Computed values

Within DFT (r2SCAN), ScCrO3 (Pnma) is found to have a V/N of 9.9 Å3/atom.

Within r2SCAN+U, Sr16CoSc7W8O48 (P1) is found to have a V/N of 12.9 Å3/atom.